Q: What does r2SCAN+rVV10 give for HCHO adsorbed on bare Mo(110) (coverage 0.89 per nm², intact)?
A: The shortest bond from adsorbate C to surface Mo is 2.27 Å, the shortest bond from adsorbate O to surface Mo is 2.07 Å, the shortest bond from adsorbate H to surface Mo is 2.08 Å, the largest change in C-O bond length on adsorption is 0.234 Å and the largest change in C-H bond length on adsorption is 0.033 Å.